Calculated properties

Task: estimate the DFT-PBEsol result for Y₂HfAs₃ (P3̄m1, No. 164).
Answer: bulk modulus 99 GPa

Task: estimate the DFT-PBEsol result for Zn₂Ag₂Al (I4/mmm, No. 139).
Answer: bulk modulus 102 GPa

Task: estimate the DFT-PBEsol result for YRh₃Al₂ (P6/mmm, No. 191).
Answer: bulk modulus 159 GPa

Q: What does DFT-PBEsol give for Sr₃Ti₂GeO₉ (P3̄m1, No. 164)?
A: The bulk modulus is 186 GPa.

Task: estimate the DFT-PBEsol result for Sc₄Cu₃ (R3̄m, No. 166).
Answer: bulk modulus 79 GPa

Task: estimate the DFT-PBEsol result for MgCd₄S₅ (I4̄m2, No. 119).
Answer: bulk modulus 61 GPa

Task: estimate the PET-OMat-S (machine-learned potential) result for CuTl₂PS₂ (I4̄m2, No. 119).
Answer: bulk modulus 53 GPa

Task: estimate the SevenNet-l3i5 (machine-learned potential) result for Y₃SeS₂F₃ (R32, No. 155).
Answer: bulk modulus 97 GPa

Task: estimate the PET-OMAD-S (machine-learned potential) result for ZrPd₂Sn (P6₃/mmc, No. 194).
Answer: bulk modulus 145 GPa

Task: estimate the PET-OMat-S (machine-learned potential) result for Ta₄Ru₃ (P6/mmm, No. 191).
Answer: bulk modulus 221 GPa

Task: estimate the PET-MAD-S 1.6 (machine-learned potential) result for HfZrGe₂O₈ (Cmmm, No. 65).
Answer: bulk modulus 231 GPa

Q: What does DFT-PBEsol give for RuRhPt₄Al₆ (I4/mmm, No. 139)?
A: The bulk modulus is 192 GPa.

Q: What does PET-OMat-S+D3(BJ) (machine-learned potential) give for PbCdBr2I2 (C2/m)?
A: The bulk modulus is 15 GPa.

Q: What does PET-OMat-S (machine-learned potential) give for ScNb₂Ru₃ (P4/mmm, No. 123)?
A: The bulk modulus is 189 GPa.

Task: estimate the MACE-MPA-0 (machine-learned potential) result for CsKH₂ (R3m, No. 160).
Answer: bulk modulus 17 GPa

Q: What does DFT-r2SCAN give for monoclinic wolframite scandium niobate?
A: The bulk modulus is 180 GPa.

Task: estimate the DFT-HSE06 result for SrSnC (P4/nmm, No. 129).
Answer: bulk modulus 47 GPa

Q: What does DFT-PBEsol give for Zr₂TiNi (P4/mmm, No. 123)?
A: The bulk modulus is 125 GPa.

Task: estimate the DFT-PBEsol result for Mn₅Ga (Cmmm, No. 65).
Answer: bulk modulus 225 GPa

Task: estimate the PET-OMat-S (machine-learned potential) result for Ta₃GeAs₅ (C2, No. 5).
Answer: bulk modulus 143 GPa

Task: estimate the DFT-PBEsol result for BaCaIrGa (R3m).
Answer: bulk modulus 26 GPa

Q: What does PET-OMAD-S (machine-learned potential) give for SrY₃Si₄ (Cm, No. 8)?
A: The bulk modulus is 77 GPa.

Q: What does DFT-r2SCAN give for Lu₃Al (Pm3̄m, No. 221)?
A: The bulk modulus is 58 GPa.

Q: What does DFT-HSE06 give for Y₂LiSn (P4/mmm, No. 123)?
A: The bulk modulus is 52 GPa.